Simulation summary

otherwise H-covered Si(110), reaction CH3* + H* → CH4(g) (recombinative desorption) at two top atoms that face each other across a trough (Si-CH3 and Ge-H), 1.25 nm² cell
functional: r2SCAN+rVV10
remark: this method missed its lab check on barriers
E_a from the initial state of the path: 2.56 eV
transition-state energy relative to the adsorbed products: 0.92 eV

H-Si(111) surface with each top Si atom singly terminated, etch step (*Si)3SiBr + HCl(g) → (*Si)2SiBrCl + *SiH (HCl breaking the Si-Si back bond), 1.15 nm² cell
functional: HSE06-D3(BJ)//r2SCAN+rVV10
remark: r2SCAN+rVV10 missed its lab check on barriers; a higher saddle may lie on the way; a lower path may exist; other bonds change too
barrier height ΔE‡ above the adsorbed pre-reaction complex: 2.20 eV
TS energy relative to isolated reactants: 1.98 eV
activation barrier in the backward direction from an intermediate: 1.89 eV

α-cristobalite SiO2(101) with a single-silanol density of 4.9 nm⁻², reaction O-InMe2* + N2O → O-InMe(OMe)* + N2 (oxidant's insertion; following O-H* + InMe3 → O-InMe2* + CH4; the grafted In is bonded to one O and one OH of the surface), 1.63 nm² cell
functional: r2SCAN+rVV10
remark: not checked against measurements
intrinsic activation energy (adsorbed state to transition state): 2.02 eV
TS energy relative to isolated reactants: 1.73 eV
transition-state energy relative to the adsorbed products: 4.51 eV
effective barrier with desorption included (largest climb from any state to a later one along the reaction path): 2.02 eV

β-Si3N4(0001) (NH2: 6.0/nm², NH: 6.0/nm²), reaction N-AlEt2* + N2H4 → N-AlEt(NHNH2)* + C2H6 (co-reactant's ligand exchange; following N-H* + AlEt3 → N-AlEt2* + C2H6; the grafted Al is bonded to one N and two NH2 of the surface), 1.50 nm² cell
functional: HSE06-D3(BJ)//r2SCAN+rVV10
remark: r2SCAN+rVV10 missed its lab check on barriers; a higher saddle may lie on the way
intrinsic activation energy (adsorbed state to transition state): 1.50 eV
TS energy relative to isolated reactants: 0.99 eV
transition-state energy relative to the adsorbed products: 2.11 eV